LAK + Landauer transport run on (111)-oriented NiSi2–C–NiSi2 sandwich with Si-terminated CaF2-structure leads and 8 interlayer atoms per nm², listed from the bottom up, close-packed rows parallel, the two leads aligned (remark: the same calculation in r2SCAN missed its lab check on sharp joins of pure metals; an idealized interface; a lower structure may exist) finished: resistance-area product = 3.53 fΩ m², average probability of electron reflection = 66.1 %, Landauer G/A = 0.1871 ×10¹⁵ S/m²
rev-vdW-DF2 run on W substituting for one Al atom in the top layer of Al/Ni-terminated NiAl(110) finished: height h of W above the top atoms of the bare surface = -0.05 Å, shift of W from its lattice site = 0.05 Å, distance between W and the closest Ni atom = 2.48 Å, distance between W and the closest Al atom = 2.85 Å, atoms-in-molecules (AIM) charge of tungsten = 0.30 e, maximum relaxation distance of any host atom = 0.07 Å
HSE06-D3//r2SCAN+rVV10 run on NMe3 adsorbed on bare α-MoO3(010), coverage 0.77 per nm², intact (remark: the gap nearly closes, so it's sensitive to the cell and method) finished: adsorption energy, defined as E(adsorbate/surface) − E(surface) − E(free adsorbate) = -0.26 eV
LAK + Boltzmann transport with a constant relaxation time run on Cu2ZnZr (space group Fm-3m, No. 225), r2SCAN structure (remark: the same calculation in r2SCAN missed its lab check on Hall coefficients for a constant mean free path) finished: ordinary Hall coefficient R_0 in the weak-field limit at 295 K (negative for electron-like carriers) = 0.975 ×10⁻¹⁰ m³/C
scalar-relativistic r2SCAN run on isolated neutral B–Sn atom pair, lowest electronic state found, positive if the Sn end is positive finished: net electric dipole at a pair distance of 0.9 Å = 0.44 D, net electric dipole at a pair distance of 1 Å = 0.80 D, net electric dipole at a pair distance of 1.1 Å = 1.01 D, net electric dipole at a pair distance of 1.2 Å = 1.06 D, net electric dipole at a pair distance of 1.3 Å = 1.03 D, net electric dipole at a pair distance of 1.4 Å = 0.98 D
B3LYP-D4/C-PCM run on second intermediate in the aqueous cleavage of the Si-Si bond of SiH(OH)-SiH2 in the ring SiH(OH)(SiH2)3 (a cluster model of amorphous silicon) by F⁻, 3 further explicit waters, etchant at 1 mol/L, associative path; at this point: with the bond broken and a new group on the center finished: Si–Si(leaving group) distance = 4.162 Å, length of the new Si-F bond = 1.642 Å, ∠(new ligand–central atom–leaving group) = 162 deg
LAK on r2SCAN geometries run on amorphous ternary oxide containing indium and zinc in a mole ratio of 1 to 2, O atom (neighbours Zn at 1.88 Å (which has 3 O), In at 2.16 Å (5 O), In at 2.23 Å (6 O), In at 2.51 Å (6 O); 2.62 Å from the defect) at an O vacancy (charge +2; the missing O was bonded to 2 In and 2 Zn; nearest metals In at 2.2 Å, Zn at 2.3 Å, Zn at 2.4 Å, In at 2.6 Å and Zn at 3.4 Å) (remark: such values missed their lab check; a learned potential made the glass; includes a lasting rearrangement of the glass; the sign means little, as η is near 1) finished: nuclear quadrupole coupling constant C_Q of ¹⁷O = 1.46 MHz, quadrupolar asymmetry = 0.97
r2SCAN + dilute-defect thermodynamics run on Mo5Si3 (space group I4/mcm), Si on Mo's site, site of multiplicity 4 and symmetry -42m (remark: not checked against measurements) finished: effective formation energy at 300 °C in the stoichiometric crystal = 1.70 eV, effective defect formation energy E_f,eff from the local Arrhenius slope of concentration at 300 °C, off-stoichiometric with 0.2 at.% excess Mo = 2.83 eV, effective defect formation energy E_f,eff from the local Arrhenius slope of concentration at 300 °C, off-stoichiometric with 0.2 at.% excess Si = 0.00 eV